DFT results

Si₃C₂Ge (space group Pmn2₁), neutral point defect Si_Ge, 24-atom cell | optB86b-vdW | average DOS within approximately ±0.4 eV of the Fermi level 0.120 states/eV per atom
VO (space group P4/nmm), (001) slab, 4.5 Å film | DFT-PBEsol | average distance from each atom to its closest neighbor 1.996 Å | geometric slab thickness excluding atomic radii 2.452 Å | minimum atomic pair distance r_min 1.996 Å